DFT results

Task: estimate the DFT (r2SCAN) result for the (001) surface of Nd5Pd2Bi [I4/mcm].
Answer: surface energy 0.7 J/m2

Task: estimate the r²SCAN+rVV10 result for a (210) slab of beta-brass (ZnCu) [#221].
Answer: surface energy 1.8 J/m2

Task: estimate the r²SCAN+rVV10 result for a (202̄1)-oriented SnTlTe₂ surface [#164] (remark: perhaps lowered by a distortion).
Answer: surface energy 0.4 J/m2

Q: What does DFT (r2SCAN) give for the (0001) surface of Hf2Nb2C3 [R-3m]?
A: The surface energy is 2.6 J/m2.